Calculated properties

magnesium oxide, (0001) surface slab, ≈11-Å-thick layer; DFT-LDA; electron affinity (EA) 2.30 eV